DFT results

Compound	Symmetry	System	observed	Method	Remark	Result
AgAuO	Cmme	-	-	HSE06@PBE	-	calculated band gap 1.63 eV
SnPtS2SeTe	Pm, monoclinic	1/1 superlattice	-	LAK	doubtful	mean electron mass 0.74 electron masses
ordered Mg0.5Cd0.5SiP2	I-4, tetragonal	-	-	MACE-MPA-0 (machine-learned potential)	-	volume 21.6 Å³ per atom
TaTiNb2C2	P3m1, trigonal	1/1 superlattice	-	RPBE	-	density of states within about 0.4 eV of the Fermi level 0.595 states/eV per atom
MoTe2	-	free-standing 2D crystal, bilayer, 180° twist, Te on top of Te	-	DFT (PBEsol)	-	electron affinity 2.84 eV
alpha-Ca	-	-	a = 5.56 Å (α, fcc, 298 K), density 1.56 g/cm³ (293 K)	DFT (PBEsol)	-	lattice constant a 5.456 Å; density 1.639 g/cm³; mean distance to the nearest neighbour 3.858 Å; mean distance from Ca to its 12 nearest neighbours 3.858 Å
SrSe2	I4/mmm, tetragonal	-	-	DFT (r2SCAN)	-	mean electron mass 0.49 electron masses
ordered Zn0.5Cd0.5Se0.5Te0.5	P-4m2, tetragonal	4/4 superlattice	-	Stillinger-Weber (force field)	-	volume 28.0 Å³ per atom